DFT results

Calculations on interstitial Cd in Bi12GeO20 [I23] with r²SCAN, against HSE06's band edges yield a trap depth of the deepest defect level, relative to the nearest band edge of 1.36 eV.
Calculations on Ge on the P site (GeP) in tricalcium diphosphide [C2/m] with r²SCAN+rVV10, against HSE06's band edges yield a trap depth of the deepest defect level, relative to the nearest band edge of 1.15 eV, a depth of the Ge donor level below the CBM of 1.80 eV and a Ge acceptor level above the valence band maximum of 1.15 eV.
Calculations on a H interstitial (H_i) in cinnabar-type mercuric selenide with r²SCAN+rVV10, against HSE06's band edges yield a trap depth of the deepest defect level, relative to the nearest band edge of 0.07 eV, an EC − ED of 0.07 eV and an energy of the defect's acceptor level (E_VBM = 0) of 1.35 eV.
With r²SCAN, against HSE06's band edges, we obtain for an Al interstitial (Al_i) in β-iron tetraphosphide [C2/c] a trap depth of the deepest defect level, relative to the nearest band edge of 0.74 eV.